| compound | system | functional | remark | log10 of the equilibrium fractional coverage by the intact molecule at 250 °C, ignoring reactions |
|---|---|---|---|---|
| bare Ru(0001) surface | TaCl5 adsorbed, A = 1.01 nm², P = 10 Pa | transition-state theory on rev-vdW-DF2//r2SCAN+rVV10 | this method missed its lab check on desorption | 0.0 |
| amorphous SiO₂ with 4.1×10¹⁴ OH/cm² | Mo(CO)6 adsorbed on a full inhibitor layer of pivalic acid (bound by tBuCOOH + OH* → C5H9O2* + H2O; 2.8 per nm²), less one molecule per cell,, A = 1.45 nm², P = 10 Pa | transition-state theory on ωB97M-V//r2SCAN+rVV10 | not checked against measurements; one patch of a glass that a learned potential made; the slab has a lower form; with estimated vibrations | -6.4 |